Calculated properties

BLYP gives the (010) surface of MoN4Ta2W in Cm (film 4.6 angstroms in thickness) a density of states within about 0.2 eV of the Fermi energy of 0.364 states/eV per atom. LAK gives the (110) surface of rock-salt SrSe in Fm-3m (8.8 Å film) (remark: doubtful: it includes the strain energy of another functional's geometry) an E_surf of 0.81 J/m². PBE gives C incorporated on the N sublattice (next to 3 Ti) in N8Sn3Ti3 in P-6 (4.17% C doping) a theoretical largest energy gap near the Fermi level of 0.732 eV and a theoretical energy of the lowest unoccupied state relative to the highest occupied state of 0.484 eV. LAK predicts that the (10-10) surface of wurtzite MgO in P63mc (film 8.6 angstroms in thickness) has a theoretical lowest direct bandgap of 3.492 eV. As measured, bulk MgO (magnesia, Fm-3m) has a band gap of 7.8 eV.